Calculated properties

Within HSE06 hybrid DFT, a neutral N interstitial in Nb5Mo5Si6 (P1) (32-atom cell) is found to have a DOS near E_F (about ±0.4 eV) of 0.440 states/eV per atom.
Within OFR2, Pb3Sn2HgTe6 (Pm) is found to have a DOS near E_F (about ±0.4 eV) of 0.179 states/eV per atom.
Within SCAN+rVV10, the point defect Ta_Co× in CoPTa₄ (I422) (24 atoms per supercell) is found to have a DOS near E_F (about ±0.4 eV) of 0.649 states/eV per atom.
Within vdW-DF3-opt1, Mg2Sc3Ni3 (P63/mcm) is found to have a DOS near E_F (about ±0.4 eV) of 0.802 states/eV per atom.